* amorphous SiO2 with 4.1 OH/nm², band of the C-H stretch of CH2 bonded to C and N (the 3rd highest in wavenumber of 3 such; one mode per cell) at the reacting site after the step O-H* + SiMe3(NC4H8) → O-SiMe2(NC4H8)* + CH4, in-plane cell area of 1.5 nm²: r2SCAN+rVV10 (remark: not checked against measurements; one small patch, and a learned potential made the glass; the product may have lower forms) absolute IR intensity A per cell (E-field perpendicular to the surface) 21 km/mol